DFT results

In the lab, Ag3Al (Mn type (cP20), P4332) shows a density of 8.7 g/cm³. We ran DFT-r2SCAN on Ag₃Al (#129) and found that its density is 8.61 g/cm³, its energy above competing phases is 66 meV/atom, its cohesive energy is 3.05 eV/atom and its states at Fermi level is 0.29 per eV per atom.
Measurements on NaAlSi3O8 (P-1) find a formation enthalpy of -3935.1 kJ/mol, or -3.1373 eV/atom (low albite, 298 K, from the elements, adjusted for consistency with phase equilibria). We ran DFT-r2SCAN on NaAlSi₃O₈ (#2) and found that its energy of formation is -3.0 eV/atom.
When L11 PtCu (R-3m) is calculated with DFT-r2SCAN, the volume is 14 Å³/atom.
We ran DFT-HSE06 on Tl₆SnBr₈ (#225) and found that its computed band gap is 2.9 eV.
We ran DFT-r2SCAN on the (202̄1) facet of NbIrSi (#189) and found that its surface energy is 2.3 J/m2.
We ran DFT-r2SCAN on the (112) facet of Ti₄GeSi₇ (#24) and found that its surface energy is 1.8 J/m2.
When v_Pt⁰ in AcPt₂Al (#62) is calculated with DFT-r2SCAN, the change of the net moment by a vacancy is 0.00 μB.
When CaMn2F6 (P-31m) is calculated with DFT-HSE06, the computed least direct gap is 5.07 eV.
We ran DFT-r2SCAN on Y₇Pt₃ (#186) and found that its net moment is 0.3 μB/atom.
When Sc₂MgHf (#123) is calculated with r2SCAN+rVV10, the density is 5.24 g/cm³, the energy above competing phases is 9 meV/atom, the cohesive energy is 4.25 eV/atom and the states at Fermi level is 0.87 per eV per atom.
We ran DFT-r2SCAN on v_O⁰ in Ba₂ScIrO₆ (#225) and found that its change of the net moment by a vacancy is 0.00 μB.
When the (111) facet of Ti₃Pd₇ (#12) is calculated with DFT-r2SCAN, the surface energy is 2.0 J/m2.
We ran DFT-HSE06 on Be₈Si₈SbAs₃P₁₂ (#5) and found that its energy of formation is -0.4 eV/atom.
When HgGa₄Sb₄Te (#160) is calculated with DFT-r2SCAN, the density is 6.05 g/cm³, the energy above competing phases is 8 meV/atom and the cohesive energy is 2.65 eV/atom.
We ran DFT-r2SCAN on Hf₃CN₂ (#71) (remark: 91% if the elements aren't told apart) and found that its share of the equilibrium shape on its main form of face is 57 %.
We ran DFT-r2SCAN on the (100) facet of Sc₃Se₃S (#214) (remark: on (100), next to Sc) and found that its barrier to splitting adsorbed H2 in r2SCAN is 1.37 eV, its barrier to splitting gaseous H2 in r2SCAN is 1.187 eV, its energy of H2's fragments side by side in r2SCAN is 0.85 eV and its transition-state energy for splitting H2 in r2SCAN is 1.19 eV.